First-principles data

formula  system  theory  remark  result
gas-phase reaction Cu(iPrCp)2 → Cu(iPrCp) + iPrCp  -  PBE0-D3(BJ)  not checked against measurements; the functionals disagree widely  bond dissociation enthalpy at 298 K 217.0 kJ/mol; reaction entropy at 298 K and 1 bar 205 J/(mol K)
the reaction SiClN(CH3)2* → N(CH3)2* + SiCl* on Si-terminated tetragonal WSi2(112)  -  RPBE//rev-vdW-DF2  not checked against measurements  reaction energy (each species adsorbed separately) -0.30 eV
amorphous HfO2 with 6.7 OH per nm²  tetrakis(dimethylamido)hafnium adsorbed on a full inhibitor layer of 3-hexyne (bound by hexyne + H* → C6H11*; 2.5 per nm²), less one molecule per cell,, 1.19 nm² cell, gas at 10 Pa  transition-state theory on HSE06-D3(BJ)//r²SCAN+rVV10  not checked against measurements; one patch of a glass that a learned potential made; with estimated vibrations  log10 of the equilibrium fractional coverage by the intact molecule, ignoring reactions (250 °C) -4.9
transition state for the oxidative addition reaction Ni(PF₃)₃ + HCl → NiHCl(PF₃)₃ in the gas phase  on the singlet potential energy surface  ωB97X-D3(BJ)  -  Cl-H distance (breaking bond) 1.82 Å; Cl-H Mayer bond order (breaking bond) 0.24; Ni-Cl distance (forming bond) 2.24 Å; Ni-Cl Mayer bond order (forming bond) 0.72; Ni-H distance (forming bond) 1.46 Å; Ni-H Mayer bond order (forming bond) 0.58